DFT results

splitting of surface-bound CH$_{3}$CH$_{2}$I into surface-bound CH$_{2}$CH$_{2}$I and H on the rhodium (111) surface already carrying 1.9 cyclopentadienyl ligands per square nanometer, in-plane cell area 1.57 nm² by harmonic transition-state theory on optB88-vdW//rev-vdW-DF2 (remark: the same calculation in rev-vdW-DF2 missed its lab check on clean surfaces' barriers; only an estimate, as no saddle converged; further bonds break past the saddle) => log10 of the rate constant of the forward reaction in s⁻¹ at 200 °C 4.5, log10 of the rate constant of the forward reaction in s⁻¹ at 300 °C 5.9, log10 of the rate constant of the forward reaction in s⁻¹ at 400 °C 6.9
Ni(CH$_{2}$CHCH$_{2}$)(ads) → Ni(CH$_{2}$CHCH)(ads) + H(ads) on Al-terminated Ni$_{2}$Al$_{3}$(10-11) by harmonic transition-state theory on optB88-vdW//rev-vdW-DF2 (remark: the same calculation in rev-vdW-DF2 missed its lab check on barriers) => log10 of the rate constant of the forward reaction in s⁻¹ at 200 °C 3.3, log10 of the rate constant of the forward reaction in s⁻¹ at 300 °C 4.9, log10 of the rate constant of the forward reaction in s⁻¹ at 400 °C 6.0, lg(k$_{rev}$/s⁻¹) at 300 °C, site-normalised, unit coverages 3.6
reaction Mo(CH2CHCH2)Cp(CO)2* + O* → Mo(CH2CCH2)Cp(CO)2* + OH* on Mo(321) precovered with 10.8 O per nm², in-plane cell area 1.67 nm² by harmonic transition-state theory on RPBE//rev-vdW-DF2 (remark: an adsorbed state may be short-lived; it may split as it lands; the barrier may be far too high, as the path may not begin at the reactant's lowest pose; may be too fast, as any rise to the separated fragments isn't counted) => 200 °C forward rate constant per site at unit coverages, log10(k/s⁻¹) -38.4, 300 °C forward rate constant per site at unit coverages, log10(k/s⁻¹) -30.0, 400 °C forward rate constant per site at unit coverages, log10(k/s⁻¹) -24.1
the reaction Ru(hfac)2(CO)2* + O* → Ru(hfac)2(CO)* + CO2* on Ru(0001) precovered with 5.0 O per nm², 1.59 nm² cell, hfac: hexafluoroacetylacetonate by harmonic transition-state theory on optB88-vdW//rev-vdW-DF2 (remark: the same calculation in rev-vdW-DF2 missed its lab check on clean surfaces' barriers; the barrier may be too high, as the path starts above the reactants' lowest state; a lower path, on which other bonds change too, may exist; may be too fast, as any rise to the separated fragments isn't counted) => 200 °C forward rate constant per site at unit coverages, log10(k/s⁻¹) -7.2, 300 °C forward rate constant per site at unit coverages, log10(k/s⁻¹) -3.7, 400 °C forward rate constant per site at unit coverages, log10(k/s⁻¹) -1.2
the reaction AlH(CH3)2I* + Cu* → Al(CH3)2I* + CuH* on Al/Cu-terminated θ-CuAl2(101) by harmonic transition-state theory on RPBE//rev-vdW-DF2 (remark: a bond is so stretched that an adsorbate may be little more than its pieces; further bonds break past the saddle) => 200 °C forward rate constant per site at unit coverages, log10(k/s⁻¹) 8.4, 300 °C forward rate constant per site at unit coverages, log10(k/s⁻¹) 9.3, 400 °C forward rate constant per site at unit coverages, log10(k/s⁻¹) 9.9
surface reaction CHC(O)CCHCO_ads → CHC(O)CCHC_ads + O_ads on single-crystal Ir(100) by harmonic transition-state theory on r2SCAN+rVV10//rev-vdW-DF2 (remark: the same calculation in rev-vdW-DF2 missed its lab check on barriers) => log10 of the rate constant of the forward reaction in s⁻¹ at 200 °C 1.0, log10 of the rate constant of the forward reaction in s⁻¹ at 300 °C 3.0, log10 of the rate constant of the forward reaction in s⁻¹ at 400 °C 4.3, lg(k$_{rev}$/s⁻¹) at 300 °C, site-normalised, unit coverages 3.3
the reaction cyclo[CCCHCHCH]* → CHCHCCCH* on Co/Si-terminated CoSi2(110) by harmonic transition-state theory on RPBE//rev-vdW-DF2 (remark: the surface itself rearranges; the barrier may be far too high, as the path may not begin at the reactant's lowest pose) => log10 of the rate constant of the forward reaction in s⁻¹ at 200 °C -6.7, log10 of the rate constant of the forward reaction in s⁻¹ at 300 °C -3.2, log10 of the rate constant of the forward reaction in s⁻¹ at 400 °C -0.6, log₁₀ of the backward rate constant k$_{b}$ (s⁻¹) at 300 °C 1.3
ligand detachment on Al-terminated NiAl(100) (Al(CH$_{3}$CH(CH$_{2}$)CH$_{3}$) → Al + CH$_{3}$CH(CH$_{2}$)CH$_{3}$, all species adsorbed) by harmonic transition-state theory on rev-vdW-DF2 (remark: this method missed its lab check on barriers; the barrier may be too low, as DFT didn't follow the whole path) => log10 of the rate constant of the forward reaction in s⁻¹ at 200 °C 5.5, log10 of the rate constant of the forward reaction in s⁻¹ at 300 °C 6.7, log10 of the rate constant of the forward reaction in s⁻¹ at 400 °C 7.5, lg(k$_{rev}$/s⁻¹) at 300 °C, site-normalised, unit coverages 4.1